Gd2Ni2In (P4/mbm) was studied in DFT-r2SCAN, where its DOS within ~0.2 eV of E_F equals 0.734 states/eV per atom, its spin polarization near E_F equals 3.33 % and its maximum site-projected spin moment equals 7.138 μB.

Within SCAN, Fe7AlN2 (P4/mmm) (on the lattice of Fe7InN2) is found to have a DOS within ~0.2 eV of E_F of 0.541 states/eV per atom, a spin polarization near E_F of -74.83 % and a maximum site-projected spin moment of 3.097 μB.

Co2PtPd (P4/mmm) (-1% uniaxial strain along [001]) was studied in DFT-HSE06, where its DOS within ~0.2 eV of E_F equals 0.450 states/eV per atom, its spin polarization near E_F equals -53.50 % and its maximum site-projected spin moment equals 2.384 μB.

Within r²SCAN-L, CoPt2Cu3 (Pmmm) (+1% biaxial strain in the (001) plane) is found to have a DOS within ~0.2 eV of E_F of 0.568 states/eV per atom, a spin polarization near E_F of -36.61 % and a maximum site-projected spin moment of 1.937 μB.

Cs2KTiF6 (Fm-3m) was studied in DFT-PBEsol, where its DOS within ~0.2 eV of E_F equals 0.819 states/eV per atom, its spin polarization near E_F equals 100 % and its maximum site-projected spin moment equals 0.801 μB.

UNi5Si3 (P4/mmm) was studied in rev-vdW-DF2, where its DOS within ~0.2 eV of E_F equals 1.776 states/eV per atom and its maximum site-projected spin moment equals 0.000 μB.

NiCu (Pm-3m) was studied in r²SCAN-L, where its DOS within ~0.2 eV of E_F equals 1.618 states/eV per atom, its Fermi-surface average of v_F equals 1.822 10⁵ m/s, its spin polarization near E_F equals -51.52 % and its maximum site-projected spin moment equals 0.195 μB.

Ca2CrI6 (P-31m) (at 1 GPa) was studied in rev-vdW-DF2, where its DOS within ~0.2 eV of E_F equals 0.506 states/eV per atom, its spin polarization near E_F equals 100 % and its maximum site-projected spin moment equals 3.649 μB.